Computed values

PBE predicts that Zr<sub>2</sub>N<sub>2</sub>O [P1] ([001] axis strained uniaxially by -1.5%) has an energy relative to the unstrained cell of 1.860 meV/atom and a uniaxial stress, positive in tension of -2.975 GPa.

PBEsol predicts that Ag<sub>3</sub>Ni<sub>2</sub>In [P-6m2] (biaxially strained by +2% in the (0001) plane, cell otherwise fixed) (remark: doubtful) has an energy relative to the unstrained cell of 9.523 meV/atom.

PET-OMat-S (machine-learned potential) predicts that Ca<sub>4</sub>GeN<sub>4</sub> [P2<sub>1</sub>/c] (biaxially strained by -3% in the (010) plane) has an energy relative to the unstrained cell of 17.63 meV/atom and a mean in-plane stress, positive in tension of -6.224 GPa.

PET-OMAD-S (machine-learned potential) gives YScInN<sub>3</sub> [P3m1] ([0001] axis strained uniaxially by -3%) an energy relative to the unstrained cell of 10.10 meV/atom and a uniaxial stress, positive in tension of -8.234 GPa.

MACE-MPA-0 (machine-learned potential) gives Al<sub>2</sub>TaNbO<sub>8</sub> [Pnc2] (biaxially strained by +0.75% in the (100) plane) an energy relative to the unstrained cell of 1.268 meV/atom and a mean in-plane stress, positive in tension of 2.588 GPa.

MACE-MPA-0 (machine-learned potential) gives Ga<sub>5</sub>AsSb<sub>4</sub> [I-4m2] (biaxially strained by +2% in the (110) plane) an energy relative to the unstrained cell of 4.610 meV/atom and a mean in-plane stress, positive in tension of 1.279 GPa.

PET-OMat-S (machine-learned potential) predicts that InGaP2 [P3m1] (+1.8% shear strain between [1-100] and [11-20]) has an energy relative to the unstrained cell of 0.745 meV/atom and a shear stress of 0.604 GPa.

PET-MAD-S 1.6 (machine-learned potential) predicts that HfTa<sub>2</sub>Ge<sub>6</sub> [C222] (biaxially strained by -3% in the (100) plane, cell otherwise fixed) has an energy relative to the unstrained cell of 38.02 meV/atom and a mean in-plane stress, positive in tension of -13.41 GPa.

MACE-MPA-0+D3(BJ) (machine-learned potential) gives CsNiCl<sub>3</sub> [P6<sub>3</sub>/mmc] ([0001] axis strained uniaxially by -1.2%) an energy relative to the unstrained cell of 0.605 meV/atom and a uniaxial stress, positive in tension of -0.611 GPa.

r2SCAN predicts that stannite Cu<sub>2</sub>HgSnSe<sub>4</sub> (+3% [100]/[001] shear strain) has an energy relative to the unstrained cell of 2.042 meV/atom and a shear stress of 0.893 GPa.

PBEsol predicts that MgZnO<sub>2</sub> [R3m] (biaxially strained by +0.8% in the (0001) plane) has an energy relative to the unstrained cell of 1.069 meV/atom and a mean in-plane stress, positive in tension of 1.989 GPa.

PBE predicts that In<sub>2</sub>Ga<sub>3</sub>PSb<sub>4</sub> [R3m] (biaxially strained by -1% in the (10-10) plane) has an energy relative to the unstrained cell of 1.752 meV/atom and a mean in-plane stress, positive in tension of -0.885 GPa.

PET-OMat-S (machine-learned potential) gives layered perovskite Sr<sub>2</sub>TiO<sub>4</sub> (biaxially strained by -1% in the (110) plane) an energy relative to the unstrained cell of 2.257 meV/atom and a mean in-plane stress, positive in tension of -2.643 GPa.

rev-vdW-DF2 gives InSe [I4/mcm] ([001] axis strained uniaxially by -1%) an energy relative to the unstrained cell of 0.551 meV/atom and a uniaxial stress, positive in tension of -0.623 GPa.

CHGNet 0.3.0 (machine-learned potential) gives CoNi<sub>2</sub>Sn<sub>6</sub> [I4/mmm] (biaxially strained by -2.4% in the (001) plane, cell otherwise fixed) an energy relative to the unstrained cell of 15.38 meV/atom and a mean in-plane stress, positive in tension of -4.958 GPa.

MACE-MPA-0+D3(BJ) (machine-learned potential) predicts that Mg<sub>2</sub>CdZn<sub>3</sub>O<sub>6</sub> [Cm] ([001] axis strained uniaxially by -1.5%) has an energy relative to the unstrained cell of 0.791 meV/atom and a uniaxial stress, positive in tension of -1.307 GPa.